NbVO$_5$ (P$\bar{1}$, triclinic) by r2SCAN → mean bond length at the V site for 6-fold coordination 1.915 Å